Computed values

compound & system & functional & remark & result \\
\hline
reaction RuF* → Ru* + F* on Ru/Si-terminated CsCl-type RuSi(110) & - & optB88-vdW//rev-vdW-DF2 & the same calculation in rev-vdW-DF2 missed its lab check & energy barrier for the surface reaction from the adsorbed initial state 0.70 eV \\
the reaction OH* → H* + O* on Mo(110) precovered with 10.7 O per nm² & 1.12 nm² cell & r2SCAN+rVV10//rev-vdW-DF2 & the same calculation in rev-vdW-DF2 missed its lab check on clean surfaces' barriers; the layer has a lower arrangement that the search missed & energy barrier for the surface reaction from the adsorbed initial state 1.29 eV; E_TS(covered) − E_TS(clean), both relative to the gas phase 0.70 eV \\
reaction Hdmpd* → dmpd* + H* on Ru(0001) & Hdmpd: 2,4-dimethyl-1,3-pentadiene, dmpd: 2,4-dimethylpentadienyl & optB88-vdW//rev-vdW-DF2 & the same calculation in rev-vdW-DF2 missed its lab check & energy barrier for the surface reaction from the adsorbed initial state 0.53 eV; E_TS relative to the gas-phase reactant -1.80 eV \\
H-elimination step SiHOCH(CH2N(CH3)2)(CH3)(ad) → SiOCH(CH2N(CH3)2)(CH3)(ad) + H(ad) on Ni(111) & - & optB88-vdW//rev-vdW-DF2 & the same calculation in rev-vdW-DF2 missed its lab check & energy barrier for the surface reaction from the adsorbed initial state 0.06 eV \\
reaction Ir(acac)(CO)* → Ir(acac)* + CO* on Si-terminated IrSi(011) (axes b < a < c) & acac: acetylacetonate & rev-vdW-DF2 & this method missed its lab check; the barrier may be far too high, as the path may not begin at the reactant's lowest pose & energy barrier for the surface reaction from the adsorbed initial state 1.94 eV \\
reaction BC* → B* + C* on Si-terminated tetragonal MoSi2(112) & - & RPBE//rev-vdW-DF2 & the saddle has no imaginary mode on a rigid slab; the surface itself rearranges & energy barrier for the surface reaction from the adsorbed initial state 1.92 eV \\
CH3C(O)CHC(CH2)O ligand detachment from Ir(CH3C(O)CHC(CH2)O)(CO)2* to give Ir(CO)2* and CH3C(O)CHC(CH2)O* on the Al/Ir termination of IrAl(110) & - & r2SCAN+rVV10//rev-vdW-DF2 & the same calculation in rev-vdW-DF2 missed its lab check & energy barrier for the surface reaction from the adsorbed initial state 1.07 eV \\
the reaction BH2F* → BH2* + F* on W(110) & - & optB88-vdW//rev-vdW-DF2 & the same calculation in rev-vdW-DF2 missed its lab check & energy barrier for the surface reaction from the adsorbed initial state 0.50 eV; E_TS relative to the gas-phase reactant -1.56 eV \\
surface reaction Ta(NH2)Cl(a) → Ta(NH2)(a) + Cl(a) on the N termination of ε-TaN(10-11) & - & rev-vdW-DF2 & this method missed its lab check & energy barrier for the surface reaction from the adsorbed initial state 0.63 eV \\
reaction SiC* → C* + Si* on Si-terminated MnP-type RhSi(011) (axes b < a < c) & - & optB88-vdW//rev-vdW-DF2 & the same calculation in rev-vdW-DF2 missed its lab check; the surface itself rearranges & energy barrier for the surface reaction from the adsorbed initial state 0.42 eV \\
the reaction AlH(CH3)2Cl* → AlH(CH3)Cl* + CH3* on Al/Ni-terminated NiAl(110) & - & RPBE//rev-vdW-DF2 & an earlier saddle may be higher & energy barrier for the surface reaction from the adsorbed initial state 0.73 eV \\
the reaction Si2Cl6* → SiCl2SiCl3* + Cl* on Ni/Si-terminated NiSi(111) & - & optB88-vdW//rev-vdW-DF2 & the same calculation in rev-vdW-DF2 missed its lab check & energy barrier for the surface reaction from the adsorbed initial state 0.45 eV; E_TS relative to the gas-phase reactant -0.26 eV \\
CCHCHCHCCHCHC* → CHCHCHC* + CCHCHC* on Rh(111) precovered with 4.0 N atoms/nm² & cell cross-section 1.01 nm^2 & rev-vdW-DF2 & this method missed its lab check on clean surfaces' barriers; the layer rearranges into a higher form than its reference, and a lower one may exist & energy barrier for the surface reaction from the adsorbed initial state 1.42 eV; E_a,rev (from separately adsorbed products) 0.90 eV; E_TS(covered) − E_TS(clean), both relative to the gas phase 1.05 eV \\
the reaction TiCpCl3* → Ti(cyclo[CCHCHCHCH])Cl3* + H* on Si-terminated C54-TiSi2(111) precovered with 8.8 Cl per nm² & 1.36 nm² cell & RPBE//rev-vdW-DF2 & the surface itself rearranges; the layer rearranges into a lower form than its reference; the barrier may be too high, as the path starts above the reactants' lowest state; counts from the reactant's rearranged layer; the top may be too high, as its layer is in a higher form than the reactant's; the search may have missed a lower arrangement of the layer; may include a further rebuilding of the surface; the reactant is unbound in this method, so this means little & energy barrier for the surface reaction from the adsorbed initial state 3.56 eV \\
loss of one H atom from adsorbed CH3CH2CH2CH2 to the Co/Si-terminated CoSi(100) surface, leaving CH3CH2CH2CH* and H* & - & r2SCAN+rVV10//rev-vdW-DF2 & the same calculation in rev-vdW-DF2 missed its lab check; the slab's lower magnetic state isn't used & energy barrier for the surface reaction from the adsorbed initial state 0.53 eV \\
Rh(CH2CHCH2)(CO)(a) → Rh(CO)(a) + CH2CHCH2(a), RhAl(110), Al/Rh termination & - & rev-vdW-DF2 & this method missed its lab check; close to its periodic image, so may depend on the cell's size & energy barrier for the surface reaction from the adsorbed initial state 1.00 eV \\
SiClF* → SiF* + Cl* on the Si-terminated CoSi2(111) surface & - & RPBE//rev-vdW-DF2 & - & energy barrier for the surface reaction from the adsorbed initial state 0.90 eV \\
reaction Sc(acac)3* → Sc(CH3C(O)CHC(CH2)O)(acac)2* + H* on Al/Sc-terminated Al3Sc(111) & acac: acetylacetonate & rev-vdW-DF2 & this method missed its lab check & energy barrier for the surface reaction from the adsorbed initial state 0.70 eV; E_TS relative to the gas-phase reactant -2.22 eV \\
bond scission of adsorbed CH3N(CH3)CH2CN(CH3)CH3 that gives CH3N(CH2)CH2CN(CH3)CH3* and H* on cobalt (0001) & - & RPBE//rev-vdW-DF2 & - & energy barrier for the surface reaction from the adsorbed initial state 0.97 eV \\
the reaction CuO(acac)* → CuO* + acac* on Cu(111) & acac: acetylacetonate & r2SCAN+rVV10//rev-vdW-DF2 & the same calculation in rev-vdW-DF2 missed its lab check; an earlier saddle may be higher & energy barrier for the surface reaction from the adsorbed initial state 0.88 eV \\
the reaction cyclo[C(C)CCHCHCH]* → CCHCHCHCC* on Ir(211) & - & rev-vdW-DF2 & this method missed its lab check & energy barrier for the surface reaction from the adsorbed initial state 1.22 eV \\
SiH2I2* → SiH2I* + I* on the Si-terminated Mo3Si(110) surface & - & RPBE//rev-vdW-DF2 & it probably has a faster way to split & energy barrier for the surface reaction from the adsorbed initial state 0.19 eV; E_TS relative to the gas-phase reactant -0.72 eV \\
reaction Ru(Me-amd)2* → Ru(CH3NC(CH3)NCH2)(Me-amd)* + H* on Al-terminated RuAl(100) & Me-amd: N,N'-dimethylacetamidinate & r2SCAN+rVV10//rev-vdW-DF2 & the same calculation in rev-vdW-DF2 missed its lab check; the barrier may be too low, as DFT didn't follow the whole path & energy barrier for the surface reaction from the adsorbed initial state 1.79 eV \\
the reaction Ta(N(CH3)2)* → Ta(CH3NCH2)* + H* on Al-terminated Al3Ta(110) & - & r2SCAN+rVV10//rev-vdW-DF2 & the same calculation in rev-vdW-DF2 missed its lab check; the barrier may be too low, as DFT didn't follow the whole path & energy barrier for the surface reaction from the adsorbed initial state 0.52 eV \\